With r2SCAN+rVV10, we obtain for a neutral P atom on N's site in clean GaN(000-1)-2×2 with Ga adatoms (1.05 nm² cell) (remark: this method missed its lab check) a segregation energy to an adatom-bearing site of the outermost atomic layer from the fifth (negative values favor segregation) of -1.81 eV, an E_seg (atomic layer 5 → threefold site in layer 1, negative = favorable) of -1.57 eV and a relative energy of the impurity in the third vs. the fifth atomic layer (negative if the third is more stable) of -1.30 eV.